According to DFT-r2SCAN, tetragonal TaNbO4 (I4_1md) has a mean Ta Bader volume of 9.7 Å³, a mean Nb Bader volume of 10.9 Å³ and a mean O Bader volume of 12.6 Å³.
According to r2SCAN+rVV10, C9H11NOS (P-1) has a mean C Bader volume of 8.8 Å³, a mean H Bader volume of 6.4 Å³, a mean O Bader volume of 18.0 Å³, a mean N Bader volume of 22.5 Å³ and a mean S Bader volume of 23.2 Å³.
According to r2SCAN+rVV10, triclinic Bi2S6O21 (P-1) has a mean Bi Bader volume of 16.0 Å³, a mean S Bader volume of 3.7 Å³ and a mean O Bader volume of 15.2 Å³.
According to r2SCAN+U, monoclinic Cs3VF6 (P2_1/c) has a mean Cs Bader volume of 35.3 Å³, a mean V Bader volume of 7.8 Å³ and a mean F Bader volume of 16.4 Å³.
According to DFT-r2SCAN, tetragonal La5Rh2In (I4/mcm) has a mean La Bader volume of 26.9 Å³, a mean Rh Bader volume of 29.1 Å³ and a mean In Bader volume of 42.5 Å³.
According to DFT-r2SCAN, Y2Cu2Sn (Cmmm) has a mean Y Bader volume of 16.4 Å³, a mean Cu Bader volume of 19.7 Å³ and a mean Sn Bader volume of 33.8 Å³.
At the r2SCAN+U level, orthorhombic NiVO4 (Imma) shows a mean Ni Bader volume of 7.6 Å³, a mean V Bader volume of 6.4 Å³ and a mean O Bader volume of 11.4 Å³.
At the r2SCAN+rVV10 level, monoclinic C3H6N7NaO2 (C2/c) shows a mean Na Bader volume of 8.5 Å³, a mean C Bader volume of 7.3 Å³, a mean O Bader volume of 20.3 Å³, a mean N Bader volume of 13.7 Å³ and a mean H Bader volume of 3.3 Å³.
According to DFT-r2SCAN, AgGaCr4S8 (F-43m) has a mean Ag Bader volume of 20.4 Å³, a mean Ga Bader volume of 13.3 Å³, a mean Cr Bader volume of 9.8 Å³ and a mean S Bader volume of 23.1 Å³.
According to r2SCAN+rVV10, monoclinic KScBr4 (C2/c) has a mean K Bader volume of 22.2 Å³, a mean Sc Bader volume of 10.6 Å³ and a mean Br Bader volume of 38.7 Å³.
At the r2SCAN+U level, rhombohedral NiCr15O24 (R3) shows a mean Ni Bader volume of 8.3 Å³, a mean Cr Bader volume of 7.6 Å³ and a mean O Bader volume of 11.0 Å³.
According to DFT-r2SCAN, tetragonal BaCo2Ge2 (I4/mmm) has a mean Ba Bader volume of 26.1 Å³, a mean Co Bader volume of 14.8 Å³ and a mean Ge Bader volume of 22.6 Å³.
At the r2SCAN+rVV10 level, triclinic C11H9N5O6 (P-1) shows a mean C Bader volume of 8.6 Å³, a mean H Bader volume of 4.7 Å³, a mean O Bader volume of 16.6 Å³ and a mean N Bader volume of 11.7 Å³.
According to DFT-r2SCAN, ZrPdPt (Cmcm) has a mean Zr Bader volume of 12.8 Å³, a mean Pd Bader volume of 17.6 Å³ and a mean Pt Bader volume of 21.9 Å³.
At the r2SCAN+rVV10 level, C8H24O4P2S (P42/nmc) shows a mean C Bader volume of 12.7 Å³, a mean H Bader volume of 5.4 Å³, a mean P Bader volume of 6.2 Å³, a mean O Bader volume of 17.4 Å³ and a mean S Bader volume of 3.6 Å³.
According to r2SCAN+rVV10, tetragonal PrAgSb2 (P4/nmm) has a mean Pr Bader volume of 21.6 Å³, a mean Ag Bader volume of 20.1 Å³ and a mean Sb Bader volume of 30.6 Å³.
At the DFT-r2SCAN level, orthorhombic Fe5Co6Ge (Immm) shows a mean Fe Bader volume of 10.8 Å³, a mean Co Bader volume of 11.8 Å³ and a mean Ge Bader volume of 13.8 Å³.
According to DFT-r2SCAN, Ca2Rh3PtAs4 (P-4m2) has a mean Ca Bader volume of 13.5 Å³, a mean Rh Bader volume of 19.3 Å³, a mean Pt Bader volume of 22.1 Å³ and a mean As Bader volume of 18.8 Å³.
According to DFT-r2SCAN, LiPmS2 (R-3m) has a mean Li Bader volume of 4.1 Å³, a mean Pm Bader volume of 18.0 Å³ and a mean S Bader volume of 32.6 Å³.
According to DFT-r2SCAN, tetragonal Ti4Zn5 (I4/mmm) has a mean Ti Bader volume of 13.3 Å³ and a mean Zn Bader volume of 17.0 Å³.
At the DFT-r2SCAN level, cubic MgHfCo2 (Fm-3m) shows a mean Mg Bader volume of 5.2 Å³, a mean Hf Bader volume of 14.7 Å³ and a mean Co Bader volume of 19.3 Å³.
According to r2SCAN+rVV10, rhombohedral NaBa3NbS6 (R-3c) has a mean Na Bader volume of 9.5 Å³, a mean Ba Bader volume of 26.3 Å³, a mean Nb Bader volume of 11.8 Å³ and a mean S Bader volume of 31.2 Å³.
According to r2SCAN+rVV10, SrNi (R-3m) has a mean Sr Bader volume of 33.8 Å³ and a mean Ni Bader volume of 22.5 Å³.
According to DFT-r2SCAN, monoclinic TlCu2O2(SeO4)2 (C2/m) has a mean Tl Bader volume of 29.5 Å³, a mean Cu Bader volume of 8.3 Å³, a mean Se Bader volume of 8.6 Å³ and a mean O Bader volume of 15.7 Å³.